formula  system  functional  remark  result
amorphous InGaZnO4 (a-InGaZnO4)  O atom (bonded to 3 In and 1 Ga; 2.63 Å from the defect) at an O vacancy holding one H (charge -1; as H on metal; the missing O was bonded to 1 In, 1 Ga and 1 Zn; nearest metals In at 1.8 Å, Zn at 1.9 Å, Ga at 2.1 Å, In at 2.7 Å and In at 3.5 Å)  DFT-r2SCAN  not checked against measurements; a learned potential made the glass; it may ionize in a larger cell; metals trap two of the electrons, and in HSE06 such forms are almost never as stable as charge +1; without the cell's charged background, about 0.2 eV higher per unit of positive charge; with the core hole its sign may differ  initial-state O 1s core-level binding energy shift relative to the O average in the defect-free film 0.08 eV; O 1s binding energy shift in the initial-state approximation, relative to the same atom without the defect 0.06 eV
In-Ga-Zn oxide (amorphous, 1:1:4 metal atomic ratio)  O atom (bonded to 2 In, 1 Ga and 1 Zn; 3.67 Å from the defect) at an O vacancy holding one H (charge +1; as H on metal; the missing O was bonded to 1 In and 3 Zn; nearest metals Zn at 1.7 Å, Zn at 1.9 Å, In at 2.2 Å, Zn at 2.5 Å and Ga at 3.6 Å)  DFT-r2SCAN  not checked against measurements; a learned potential made the glass; without the cell's charged background, about 0.2 eV higher per unit of positive charge; with the core hole its sign may differ  initial-state O 1s core-level binding energy shift relative to the O average in the defect-free film 0.48 eV; O 1s binding energy shift in the initial-state approximation, relative to the same atom without the defect -0.01 eV
amorphous In-Zn oxide (In:Zn = 1:3)  O atom (bonded to 4 Zn; 3.55 Å from the defect) at an O vacancy holding one H (charge +1; as H on metal; the missing O was bonded to 1 In and 3 Zn; nearest metals Zn at 1.9 Å, Zn at 2.0 Å, In at 2.3 Å, Zn at 2.4 Å and Zn at 3.1 Å)  DFT-r2SCAN  not checked against measurements; a learned potential made the glass; without the cell's charged background, about 0.2 eV higher per unit of positive charge; with the core hole its sign may differ  initial-state O 1s core-level binding energy shift relative to the O average in the defect-free film 0.23 eV; O 1s binding energy shift in the initial-state approximation, relative to the same atom without the defect 0.13 eV
a-In-Ga-O (cation ratio In:Ga = 1:2)  O atom (bonded to 1 In and 2 Ga; 3.05 Å from the defect) at an O vacancy (charge 0; the missing O was bonded to 4 Ga; nearest metals Ga at 1.8 Å, Ga at 2.1 Å, Ga at 2.3 Å, Ga at 2.3 Å and Ga at 3.2 Å)  DFT-r2SCAN  not checked against measurements; a learned potential made the glass; with the core hole its sign may differ  initial-state O 1s core-level binding energy shift relative to the O average in the defect-free film 0.01 eV; O 1s binding energy shift in the initial-state approximation, relative to the same atom without the defect 0.21 eV
In-Ga-Zn oxide (amorphous, 1:3:6 metal atomic ratio)  O atom (bonded to 2 In and 1 Zn; to 1 In, 1 Ga and 2 Zn without the defect; 2.03 Å from the defect) at an O vacancy (charge +2; the missing O was bonded to 2 In, 1 Ga and 1 Zn; nearest metals In at 2.0 Å, Zn at 2.2 Å, Ga at 2.3 Å, In at 2.7 Å and Zn at 3.3 Å)  DFT-r2SCAN  not checked against measurements; a learned potential made the glass; includes a lasting rearrangement of the glass; without the cell's charged background, about 0.2 eV higher per unit of positive charge; with the core hole its sign may differ  initial-state O 1s core-level binding energy shift relative to the O average in the defect-free film -0.02 eV; O 1s binding energy shift in the initial-state approximation, relative to the same atom without the defect 0.35 eV
In-Ga-Zn oxide (amorphous, 1:1:2 metal atomic ratio)  O atom (bonded to 1 In, 1 Ga and 2 Zn; 3.21 Å from the defect) at interstitial H (charge -1; as a hydroxyl; nearest metals Zn at 2.5 Å, Zn at 2.6 Å, Ga at 2.9 Å, In at 3.4 Å and Ga at 3.5 Å)  DFT-r2SCAN  not checked against measurements; a learned potential made the glass; metals trap two of the electrons, and in HSE06 such forms are almost never as stable as charge +1; without the cell's charged background, about 0.2 eV higher per unit of positive charge; with the core hole its sign may differ  initial-state O 1s core-level binding energy shift relative to the O average in the defect-free film -0.08 eV; O 1s binding energy shift in the initial-state approximation, relative to the same atom without the defect 0.04 eV
In-Ga-Zn oxide (amorphous, 1:3:2 metal atomic ratio)  O atom (bonded to 3 Ga; 3.49 Å from the defect) at an O vacancy holding two H (charge +2; as one H on metal and a hydroxyl; the missing O was bonded to 2 In, 1 Ga and 1 Zn; nearest metals Ga at 1.7 Å, In at 2.2 Å, Zn at 2.6 Å, In at 2.7 Å and Ga at 3.7 Å)  DFT-r2SCAN  not checked against measurements; a learned potential made the glass; without the cell's charged background, about 0.2 eV higher per unit of positive charge; with the core hole its sign may differ  initial-state O 1s core-level binding energy shift relative to the O average in the defect-free film -0.33 eV; O 1s binding energy shift in the initial-state approximation, relative to the same atom without the defect 0.42 eV
a-Ga-Zn-O (cation ratio Ga:Zn = 2:1)  O atom (neighbours Ga at 1.84 Å (which has 4 O), Ga at 1.84 Å (3 O), Zn at 1.96 Å (4 O); 2.39 Å from the defect) at an O vacancy holding one H (charge -1; as H on metal; the missing O was bonded to 3 Ga; nearest metals Ga at 1.8 Å, Ga at 2.4 Å, Ga at 2.5 Å, Ga at 2.6 Å and Zn at 3.0 Å)  DFT-r2SCAN  not checked against measurements; a learned potential made the glass; metals trap two of the electrons, and in HSE06 such forms are almost never as stable as charge +1; without the cell's charged background, about 0.2 eV higher per unit of positive charge; with the core hole its sign may differ  initial-state O 1s core-level binding energy shift relative to the O average in the defect-free film -0.46 eV; O 1s binding energy shift in the initial-state approximation, relative to the same atom without the defect -0.41 eV
In-Ga-Zn oxide (amorphous, 2:1:1 metal atomic ratio)  O atom (bonded to 2 In, 1 Ga and 1 Zn; 3.17 Å from the defect) at an O vacancy (charge 0; the missing O was bonded to 3 In and 1 Ga; nearest metals In at 1.5 Å, In at 1.9 Å, Ga at 2.4 Å, In at 2.8 Å and Zn at 3.2 Å)  DFT-r2SCAN  not checked against measurements; a learned potential made the glass; includes a lasting rearrangement of the glass; with the core hole its sign may differ  initial-state O 1s core-level binding energy shift relative to the O average in the defect-free film 0.13 eV; O 1s binding energy shift in the initial-state approximation, relative to the same atom without the defect -0.17 eV
amorphous In-Ga-Zn oxide (In:Ga:Zn = 4:2:3)  O atom (bonded to 2 Ga and 1 Zn; 3.20 Å from the defect) at interstitial H (charge +1; as a hydroxyl; nearest metals Zn at 2.4 Å, In at 2.5 Å, Zn at 2.6 Å, In at 2.7 Å and Ga at 3.0 Å)  DFT-r2SCAN  not checked against measurements; a learned potential made the glass; without the cell's charged background, about 0.2 eV higher per unit of positive charge; with the core hole its sign may differ  initial-state O 1s core-level binding energy shift relative to the O average in the defect-free film -0.18 eV; O 1s binding energy shift in the initial-state approximation, relative to the same atom without the defect 0.21 eV
In-Ga-Zn oxide (amorphous, 2:1:2 metal atomic ratio)  O atom (bonded to 4 In; 3.21 Å from the defect) at interstitial H (charge +1; as a hydroxyl; nearest metals Zn at 2.5 Å, Zn at 2.5 Å, Zn at 2.5 Å, In at 2.6 Å and In at 2.7 Å)  DFT-r2SCAN  not checked against measurements; a learned potential made the glass; the structure isn't a minimum in HSE06; without the cell's charged background, about 0.2 eV higher per unit of positive charge; with the core hole its sign may differ  initial-state O 1s core-level binding energy shift relative to the O average in the defect-free film 0.47 eV; O 1s binding energy shift in the initial-state approximation, relative to the same atom without the defect 0.11 eV
amorphous In-Ga oxide (In:Ga = 2:1)  O atom (neighbours Ga at 1.90 Å (which has 5 O), In at 2.03 Å (4 O), In at 2.04 Å (5 O)), defect-free, quenched sample 1  DFT-r2SCAN  not checked against measurements; a learned potential made the glass  initial-state O 1s core-level binding energy shift relative to the O average in the defect-free film -0.13 eV
a-In-Zn-O (cation ratio In:Zn = 2:1)  O atom (bonded to 1 In and 3 Zn; 3.89 Å from the defect) at an O vacancy (charge +2; the missing O was bonded to 1 In and 3 Zn; nearest metals Zn at 2.0 Å, Zn at 2.0 Å, Zn at 2.3 Å, In at 2.7 Å and In at 3.3 Å)  DFT-r2SCAN  not checked against measurements; a learned potential made the glass; without the cell's charged background, about 0.2 eV higher per unit of positive charge; with the core hole its sign may differ  initial-state O 1s core-level binding energy shift relative to the O average in the defect-free film 0.06 eV; O 1s binding energy shift in the initial-state approximation, relative to the same atom without the defect -0.11 eV
amorphous In-Ga-Zn oxide (In:Ga:Zn = 3:1:1)  O atom (bonded to 2 In, 1 Ga and 1 Zn; 3.80 Å from the defect) at interstitial H (charge -1; as H on metal; nearest metals In at 1.7 Å, In at 2.1 Å, In at 3.1 Å, In at 3.5 Å and Ga at 4.0 Å)  DFT-r2SCAN  not checked against measurements; a learned potential made the glass; usually not the lowest form at this charge; includes a lasting rearrangement of the glass; without the cell's charged background, about 0.2 eV higher per unit of positive charge; with the core hole its sign may differ  initial-state O 1s core-level binding energy shift relative to the O average in the defect-free film -0.48 eV; O 1s binding energy shift in the initial-state approximation, relative to the same atom without the defect 0.10 eV
a-In-Zn-O (cation ratio In:Zn = 5:1)  O atom (bonded to 3 In and 1 Zn; 3.47 Å from the defect) at interstitial H (charge +1; as a hydroxyl; nearest metals Zn at 2.6 Å, In at 2.7 Å, Zn at 2.8 Å, In at 2.9 Å and In at 3.2 Å)  DFT-r2SCAN  not checked against measurements; a learned potential made the glass; without the cell's charged background, about 0.2 eV higher per unit of positive charge; with the core hole its sign may differ  initial-state O 1s core-level binding energy shift relative to the O average in the defect-free film 0.27 eV; O 1s binding energy shift in the initial-state approximation, relative to the same atom without the defect 0.00 eV
amorphous In2O3 (a-In2O3)  O atom (bonded to 3 In; 3.28 Å from the defect) at interstitial H (charge -1; as a hydroxyl; nearest metals In at 2.5 Å, In at 2.5 Å, In at 2.6 Å, In at 2.8 Å and In at 2.8 Å)  DFT-r2SCAN  not checked against measurements; a learned potential made the glass; it may ionize in a larger cell; metals trap two of the electrons, and in HSE06 such forms are almost never as stable as charge +1; includes a lasting rearrangement of the glass; without the cell's charged background, about 0.2 eV higher per unit of positive charge; with the core hole its sign may differ  initial-state O 1s core-level binding energy shift relative to the O average in the defect-free film -0.69 eV; O 1s binding energy shift in the initial-state approximation, relative to the same atom without the defect 0.03 eV